DFT results

barium strontium titanium oxide Ba₃SrTi₂O₈ (Amm2, orthorhombic) / DFT (r2SCAN) / formation enthalpy -3.33 eV per atom
AlCu intermetallic (P4/mmm, tetragonal) / PET-OMat-S (machine-learned potential) (remark: doubtful: it relaxed to a cell whose proportions differ from the given one's by over 8%) / formation enthalpy -0.17 eV per atom; vs measured: AlCu (C2/m): formation enthalpy = -9.8 kcal/mol, or -0.212 eV/atom (298 K)
Ga2PBr (P3m1) / MS2 (remark: doubtful: it includes the strain energy of another functional's geometry) / formation enthalpy -0.13 eV per atom
La₂MnSiO₆ (P1̄, triclinic) / DFT (r2SCAN) (remark: not the ground state; doubtful: it includes the strain energy of another functional's geometry) / formation enthalpy -3.18 eV per atom
strontium lead fluoride SrPbF₄ (P4/nmm, tetragonal) / LAK (remark: doubtful: it includes the strain energy of another functional's geometry) / formation enthalpy -3.46 eV per atom
cesium ruthenium oxide CsRu₂O₆ (Fd3̄m, cubic) / WC (remark: doubtful: it includes the strain energy of another functional's geometry) / formation enthalpy -1.17 eV per atom
TiMoSi (F-43m) / WC / formation enthalpy 0.28 eV per atom
aluminum tantalum niobium oxide Al₂TaNbO₈ (P2, monoclinic) / DFT (PBEsol) / formation enthalpy -2.98 eV per atom
TmFe₂Al intermetallic (Pnma, orthorhombic) / DFT (PBE) / formation enthalpy -0.11 eV per atom
HgCd₃S₃Se (P3m1, trigonal) / PET-OMat-S (machine-learned potential) / formation enthalpy -0.52 eV per atom
Ti₂NbWCo₈ intermetallic (Pmm2, orthorhombic) / SevenNet-l3i5 (machine-learned potential) / formation enthalpy -0.26 eV per atom
potassium mercury antimonide KHgSb (P6₃/mmc, hexagonal) / PET-MAD-S 1.6+D3(BJ) (machine-learned potential) / formation enthalpy -0.46 eV per atom
NbWSe₂Te₂ (P6̄m2, hexagonal) / DFT (LDA) (remark: doubtful: it includes the strain energy of another functional's geometry) / formation enthalpy -0.50 eV per atom
MgCdAlGa₃O₈ (R3m, rhombohedral) / DFT (PBE) (remark: doubtful: it includes the strain energy of another functional's geometry) / formation enthalpy -2.05 eV per atom
Sn6Ge3Si (R3m) / DFT (PBE) / formation enthalpy 0.10 eV per atom
LaSi6 (Cmcm) / DFT (PBE) / formation enthalpy -0.14 eV per atom
In₂NAs (R3m, rhombohedral) / PET-MAD-S 1.6 (machine-learned potential) / formation enthalpy -0.01 eV per atom
lanthanum ruthenium scandium oxide La₂RuScO₆ (P4/mmm, tetragonal) / DFT (PBEsol) / formation enthalpy -2.75 eV per atom
ordered WSe₀.₅Te₁.₅ (P3m1, trigonal) / MACE-MPA-0 (machine-learned potential) (remark: doubtful: it includes the strain energy of another functional's geometry) / formation enthalpy -0.18 eV per atom
manganese tin carbide Mn₃SnC (P4̄m2, tetragonal) / LAK (remark: doubtful: it includes the strain energy of another functional's geometry) / formation enthalpy 0.21 eV per atom
chromium iron boride CrFeB₂ (Pmc2₁, orthorhombic) / MACE-MPA-0 (machine-learned potential) / formation enthalpy -0.39 eV per atom
NbRu intermetallic (Cmmm, orthorhombic) / PBE+rVV10L (remark: doubtful: it includes the strain energy of another functional's geometry) / formation enthalpy -0.02 eV per atom
TiCoSi4 (Amm2) / rSCAN (remark: doubtful: it includes the strain energy of another functional's geometry) / formation enthalpy -0.20 eV per atom
CsNiP3O9 (R3) / DFT (PBE) / formation enthalpy -1.99 eV per atom